Simulation summary

1. ZrTaNb4N6 in P3m1, +1.5% biaxial strain in the (0001) plane, other dimensions held: PBE D(E) averaged from about 0.4 eV below to about 0.4 eV above EF 0.264 states/eV per atom
2. YPd3N2I2 in Cc, -4.5% biaxial strain in the (001) plane: vdW-DF-C09 D(E) averaged from about 0.4 eV below to about 0.4 eV above EF 0.449 states/eV per atom
3. IrNi₅Cu₂Al₈ in Cmmm: rSCAN D(E) averaged from about 0.4 eV below to about 0.4 eV above EF 0.344 states/eV per atom
4. WTi₃O₈ in C2/m, biaxially strained by +2% in the (001) plane: PBEsol D(E) averaged from about 0.4 eV below to about 0.4 eV above EF 0.560 states/eV per atom
5. B2 PdMn: PBE D(E) averaged from about 0.4 eV below to about 0.4 eV above EF 0.586 states/eV per atom, maximum local spin moment 3.908 μB; vs measured: PdMn (P4/mmm): ordered moment 4.4 μB (for Mn, neutron diffraction)
6. ScTaPb₂ in Amm2: PW91 D(E) averaged from about 0.4 eV below to about 0.4 eV above EF 0.740 states/eV per atom
7. La₂Ag₃Cu₃Al₄ in Amm2, ε_[010] = -0.8%, uniaxial: r²SCAN D(E) averaged from about 0.4 eV below to about 0.4 eV above EF 0.420 states/eV per atom, strain energy 0.340 meV atom⁻¹, uniaxial stress σ (positive in tension) -0.924 GPa
8. La₂IrIn₈ in P4/mmm, biaxially strained by +3.6% in the (001) plane: vdW-DF-cx D(E) averaged from about 0.4 eV below to about 0.4 eV above EF 0.446 states/eV per atom, strain energy 22.64 meV atom⁻¹, average in-plane stress (tensile positive) 3.929 GPa